With HSE06, we obtain for a neutral chlorine vacancy (VCl) (2-fold site) in KMnCl3 (I4/mcm) (30-atom simulation cell, with respect to the elemental phases) (remark: doubtful: it includes the strain energy of another functional's geometry) an E_f of 4.88 eV.

Calculations on a neutral Ge vacancy (3-fold site) in GeSe (Cm) (30-atom cell, Ge-rich) with r2SCAN yield an E_f of 0.62 eV.

With r2SCAN+rVV10+SOC, we obtain for a neutral platinum-on-zinc antisite defect (PtZn) in La3Pt2NiZn3 (P-62m) (27-atom simulation cell, with respect to the elemental phases) (remark: doubtful: it includes the strain energy of another functional's geometry) an E_f of -0.85 eV.

With PBEsol, we obtain for a neutral strontium-on-bismuth antisite defect (SrBi) in SrAuBiSe3 (P2_1/m) (24-atom simulation cell, with respect to the elemental phases) an E_f of -2.48 eV.